formula & symmetry & system & functional & remark & result \\
\hline
TiNb5Co6 & Immm & - & WC & - & D(E) averaged from about 0.4 eV below to about 0.4 eV above E_F 0.954 states/eV per atom \\
SrCa7 & Fm-3m & Zr-for-Sr substitution (Zr(Sr)), substitution level 1/4 & r2SCAN-L & - & D(E) averaged from about 0.4 eV below to about 0.4 eV above E_F 1.259 states/eV per atom \\
Ba4LaSn3O12 & Im-3m & neutral missing Ba atom (V(Ba)), 40-atom simulation cell & DFT-PBEsol & - & D(E) averaged from about 0.4 eV below to about 0.4 eV above E_F 0.711 states/eV per atom \\
BaIr4Ge6 & I-42m & neutral missing Ge atom (V(Ge)) (site 1 of 2), 33-atom simulation cell & DFT-HSE06 & - & D(E) averaged from about 0.4 eV below to about 0.4 eV above E_F 0.197 states/eV per atom \\
Ca2Ag5Zn5 & Pmmm & - & vdW-DF-C09 & - & D(E) averaged from about 0.4 eV below to about 0.4 eV above E_F 0.420 states/eV per atom \\
Mg14GaSn & P4/mmm & neutral Ga on the Mg site (Ga(Mg)) (site 4 of 5), 32-atom simulation cell & DFT-r2SCAN & - & D(E) averaged from about 0.4 eV below to about 0.4 eV above E_F 0.391 states/eV per atom \\
Nb4SnC2P & P-6m2 & - & optB88-vdW & - & D(E) averaged from about 0.4 eV below to about 0.4 eV above E_F 0.433 states/eV per atom \\
Ta4Mo5 & I4/mmm & Zr substituting for Ta, 1 in 12 & DFT-HSE06 & - & D(E) averaged from about 0.4 eV below to about 0.4 eV above E_F 0.571 states/eV per atom \\
ZrIrP & Pnma & - & OFR2 & - & D(E) averaged from about 0.4 eV below to about 0.4 eV above E_F 0.245 states/eV per atom \\
Ti6Al2N & P-3m1 & Ge substituting for Al, 1 in 6 & HISS & doubtful: the cells may differ in a second way, such as a distortion that only some of them made, so their differences needn't come from the stated change & D(E) averaged from about 0.4 eV below to about 0.4 eV above E_F 0.527 states/eV per atom \\
Hf6Zn5CoN2 & R-3m & pair in the far arrangement & DFT-PBEsol & - & D(E) averaged from about 0.4 eV below to about 0.4 eV above E_F 0.553 states/eV per atom; pair interaction energy E_int (negative values indicate attraction) -0.183 eV \\
Ni2Al9 & P21/c & neutral Al on the Ni site (Al(Ni)), 44-atom simulation cell & DFT (LDA) & - & D(E) averaged from about 0.4 eV below to about 0.4 eV above E_F 0.343 states/eV per atom \\
Sc4SiSe3 & I4/mmm & - & DFT-HSE06 & - & D(E) averaged from about 0.4 eV below to about 0.4 eV above E_F 0.318 states/eV per atom \\
Mo3SnS7Te & P3m1 & vanadium-for-Mo substitution (site 1 of 3), substitution level 1/9 & DFT-HSE06 & - & D(E) averaged from about 0.4 eV below to about 0.4 eV above E_F 0.089 states/eV per atom \\
Ni3In & Pm-3m & Mn substituting for Ni, 16.7% Mn & rev-vdW-DF2 & - & D(E) averaged from about 0.4 eV below to about 0.4 eV above E_F 0.780 states/eV per atom; spin polarization near E_F -34.36 %; total spin moment m_s of the cell 4.894 μB; largest local magnetic moment (spin contribution) 3.549 μB \\
W2Rh3Co3 & P-6m2 & neutral missing W atom (V(W)) (site 2 of 2), 24-atom simulation cell & rev-vdW-DF2 & - & D(E) averaged from about 0.4 eV below to about 0.4 eV above E_F 0.995 states/eV per atom; spin polarization near E_F -26.84 %; total spin moment m_s of the cell 9.586 μB; largest local magnetic moment (spin contribution) 1.217 μB \\
Ca3Cu2O4Br2 & I4/mmm & Cl-for-Br substitution (Cl(Br)), 10% Cl doping & HISS & - & D(E) averaged from about 0.4 eV below to about 0.4 eV above E_F 0.105 states/eV per atom \\
Hf2Nb2Ti3C7 & R-3m & Zr-for-Hf substitution (Zr(Hf)), 16.7% Zr doping & DFT-PBEsol & - & D(E) averaged from about 0.4 eV below to about 0.4 eV above E_F 0.230 states/eV per atom \\
Ba2CuZn7 & P-4m2 & Ga-for-Zn substitution (Ga(Zn)) (site 2 of 5), 7.14% Ga doping & DFT (LDA) & - & D(E) averaged from about 0.4 eV below to about 0.4 eV above E_F 0.544 states/eV per atom \\
NbW3S3Se5 & Pm & neutral native Nb interstitial (Nb(i)), 24-atom simulation cell & rVV10 & doubtful: the cells may differ in a second way, such as a distortion that only some of them made, so their differences needn't come from the stated change & D(E) averaged from about 0.4 eV below to about 0.4 eV above E_F 0.333 states/eV per atom \\
Nb6FeAs2 & P31m & neutral missing Nb atom (V(Nb)) (12-fold site), 27-atom simulation cell & DFT-r2SCAN & - & D(E) averaged from about 0.4 eV below to about 0.4 eV above E_F 0.620 states/eV per atom \\
MoIr5Al4 & P4/mmm & - & optB86b-vdW & doubtful & D(E) averaged from about 0.4 eV below to about 0.4 eV above E_F 0.297 states/eV per atom \\
La6Sc3Pd2Ir10Sb9 & C222 & two dopants in close proximity & r2SCAN+SOC & - & D(E) averaged from about 0.4 eV below to about 0.4 eV above E_F 0.609 states/eV per atom \\
La3SnO & R-3m & N substituting for O, 1 in 7 & DFT-r2SCAN & - & D(E) averaged from about 0.4 eV below to about 0.4 eV above E_F 0.850 states/eV per atom \\